ordered W0.5Mo0.5S2, ultrathin sheet, uniaxial strain εyy = +1.5%, y in-plane and ⊥ shortest lattice vector | HSE06@PBE | IP 6.00 eV
hafnium(IV) sulfide, ultrathin sheet | PBEsol | IP 6.33 eV
GeSb2SeTe3, ultrathin sheet | PBEsol (remark: doubtful) | IP 5.69 eV
TiSnS4, ultrathin sheet, at the lattice parameters of ZrSnS4 | PBE | IP 6.59 eV
gallium monosulfide, ultrathin sheet, ε_biax = +3% in plane | PBE | IP 6.04 eV
MoTe2, sheet | PBEsol | IP 4.94 eV
HfSnSSe3, ultrathin sheet, ε_biax = +3% in plane | HSE06 (remark: doubtful) | IP 6.53 eV
zirconium disulphide, ultrathin sheet, +2% uniaxial strain along the shortest lattice vector | r2SCAN | IP 6.79 eV
ordered In0.5Ga0.5Se, ultrathin sheet | r2SCAN (remark: doubtful) | IP 6.28 eV
ordered In0.75Ga0.25Te, ultrathin sheet, ε_biax = -1.5% in plane | PBE+D3(BJ) (remark: doubtful) | IP 5.46 eV
Ga6Se5S, ultrathin sheet | PBE0@PBE (remark: doubtful) | IP 6.78 eV
ordered In0.5Ga0.5S0.5Se0.5, ultrathin sheet | PBE+D4 | IP 5.89 eV